DFT results

transition-state theory on PBEsol gives an antimony adatom on ruthenium (10-10) (remark: the same calculation in r2SCAN+rVV10 missed its lab check on barriers; the prefactor is assumed, and may be tenfold off) a hop frequency per pathway in the easiest direction at 25 °C of 760000 s⁻¹, a hop frequency per pathway in the easiest direction at 100 °C of 1.5e+07 s⁻¹, a hop frequency per pathway in the easiest direction at 250 °C of 4.4e+08 s⁻¹ and a hop frequency per pathway in the easiest direction at 400 °C of 2.9e+09 s⁻¹.